{"formula": "Y2Si2O7", "sg": "P21/m", "xc": "DFT (r2SCAN)", "r²SCAN bandgap excluding SOC [eV]": 6.00}